First-principles data

Formula, System, Method, E_strain [meV/atom], avg. in-plane stress (+ = tension) [GPa]
wurtzite magnesium telluride, "(11-20)-plane biaxial strain: +2%, cell clamped out of plane", GGA-PBEsol, 6.419, 1.506